We ran r2SCAN on ordered PbS0.25Se0.25Te0.5 in #99 and found that its average volume per atom is 31.7 A^3/atom.

We ran PET-MAD-S 1.6 (machine-learned potential) on YNbIr2Sb2 in #31 and found that its formation energy is -0.85 eV/atom.